Simulation summary

We ran r2SCAN + T-matrix and Boltzmann transport on a barium atom occupying an indium lattice site (Ba_{In}) in c-In2O3 (In(S6) site, q = -1, without phonon-carrier scattering, n_def = 1e20 cm⁻³) (remark: this method missed its lab check on dopants that give free carriers; the defect's scattering is probably a little low) and found that its κL reduction at 300 K is 25 % and its defect-induced thermal resistivity at 300 K is 25 m K/kW.

We ran HSE06 (partly with r2SCAN force constants) + T-matrix and Boltzmann transport on a silver atom occupying an aluminum lattice site (Ag_{Al}) in 2H-AlN (q = +1, S = 3/2, n_def = 1×10²⁰ cm⁻³, without phonon–carrier scattering, orientational average) (remark: the same calculation in r2SCAN missed its lab check on dopants that give free carriers; the defect's scattering is probably a little low; leaves out scattering by the defect's spin or reorientation; from a small supercell, whose images affect the defect strongly) and found that its κL reduction at 300 K is 65 % and its defect-induced thermal resistivity at 300 K is 5.4 m K/kW.

When a chromium atom occupying a gallium lattice site (Cr_{Ga}) in β-Ga2O3 (octahedrally coordinated Ga site, +1 charge state, spin with 2 unpaired electrons, without carrier scattering, 1e20 cm⁻³ defects, averaged over crystal directions) is calculated with r2SCAN + T-matrix and Boltzmann transport (remark: this method missed its lab check on dopants that give free carriers; the defect's scattering is probably a little low; leaves out scattering by the defect's spin or reorientation; the change in the bonds probably reaches beyond the atoms calculated; probably a little high, from the phonon mesh), the κL reduction at 300 K is 10 % and the defect-induced thermal resistivity at 300 K is 6.1 m K/kW.

We ran r2SCAN + T-matrix and Boltzmann transport on a tungsten atom occupying a carbon lattice site (W_{C}) in 4H-SiC (4H, h-site C, charge +3, 1 unpaired electron, W relaxed away from the site like an interstitial beside a vacancy, defect density 1e20 cm⁻³, without free-carrier scattering, averaged over crystal directions) (remark: this method missed its lab check on dopants that give free carriers; the defect's scattering is probably a little low; leaves out scattering by the defect's spin or reorientation) and found that its κL reduction at 300 K is 80 % and its defect-induced thermal resistivity at 300 K is 9.3 m K/kW.

When interstitial P in zinc-blende GaAs (F-43m) (charge -1, no free-carrier scattering, 1e20 defects/cm³) is calculated with PBEsol (partly with r2SCAN force constants) + T-matrix and Boltzmann transport (remark: the same calculation in r2SCAN missed its lab check on dopants that give free carriers; the defect's scattering is probably a little low; from a small supercell, whose images affect the defect strongly), the κL reduction at 300 K is 55 % and the defect-induced thermal resistivity at 300 K is 35 m K/kW.

We ran r2SCAN + T-matrix and Boltzmann transport on interstitial Cu in zinc-blende GaSb (F-43m) (charge +1, no free-carrier scattering, 1e20 defects/cm³) (remark: this method missed its lab check on dopants that give free carriers; the defect's scattering is probably a little low) and found that its κL reduction at 300 K is 35 % and its defect-induced thermal resistivity at 300 K is 15 m K/kW.

When a substitutional barium atom (Ba_{Si}) in diamond cubic Si (q = +1, S = 1/2, Ba relaxed off-site, no electron-phonon scattering, defect density 1e20 cm⁻³) is calculated with HSE06 (partly with r2SCAN force constants) + T-matrix and Boltzmann transport (remark: the same calculation in r2SCAN missed its lab check on dopants that give free carriers; leaves out scattering by the defect's spin or reorientation; from a small supercell, whose images affect the defect strongly; rough, as an atom is too loosely held to be harmonic), the κL reduction at 300 K is 79 % and the defect-induced thermal resistivity at 300 K is 21 m K/kW.

We ran r2SCAN + T-matrix and Boltzmann transport on a germanium atom occupying an arsenic lattice site (Ge_{As}) in zinc-blende AlAs (F-43m, No. 216) (charge state +1, 2 unpaired electrons, free-carrier scattering neglected, defect concentration 1 × 10²⁰ cm⁻³) (remark: this method missed its lab check on dopants that give free carriers; the defect's scattering is probably a little low; leaves out scattering by the defect's spin or reorientation; rough, as its electronic state depends on the k-points; sensitive to a small gap between the defect's levels) and found that its κL reduction at 300 K is 66 % and its defect-induced thermal resistivity at 300 K is 19 m K/kW.